{"formula": "amorphous phase of GeSe2", "case": "reaction Ge-Se + H2 → Ge-H + H-Se of one molecule with one Ge-Se bond, post-reaction structure for a 2.37 Å scissile bond chosen as representative, where the attacked germanium had 4 Se ligands and the leaving selenium bound 2 Ge at 98° to the bond", "xc": "r2SCAN+rVV10", "remark": "a learned potential made the glass", "distance from the attacked Ge to the leaving Se [Å]": 3.59, "distance from the attacked Ge to the molecule's attacking H [Å]": 1.53, "distance from the molecule's attacking H to the transferred H [Å]": 3.71, "distance from the leaving Se to the transferred H [Å]": 1.48}
{"formula": "amorphous phase of GeSe", "case": "reaction Ge-Se + H2O → Ge-OH + H-Se of one molecule with one Ge-Se bond, pre-reaction complex, site: 2.4 Å Ge–Se bond selected for low product energy, Ge coordinated by 4 Se, leaving Se by 2 Ge, angle to the bond 94°", "xc": "r2SCAN+rVV10", "remark": "a learned potential made the glass", "distance from the attacked Ge to the leaving Se [Å]": 2.40, "distance from the attacked Ge to the molecule's O [Å]": 4.04, "distance from the molecule's O to the transferred H [Å]": 0.98, "distance from the leaving Se to the transferred H [Å]": 2.46}